Calculated properties

Crystal & Method & Remark & Dissociation energy at 0 K [eV] \\
\hline
gas-phase dissociation SnCp(OH)⁻ (rearranged) → SnCp + OH⁻ & ωB97M-V//ωB97X-D3(BJ) & not checked against measurements & 2.84 \\